First-principles data

At the ωB97M-V//ωB97X-D3(BJ) level, gaseous V(CF3)Cl3 (name: trichloro(trifluoromethyl)vanadium) shows a V 3d character of the excess-electron orbital in the relaxed anion of 78 %, a Cl 3p character of the excess-electron orbital in the relaxed anion of 18 % and a root-mean-square radius of the excess electron's orbital at the optimized anion geometry of 1.3 angstrom.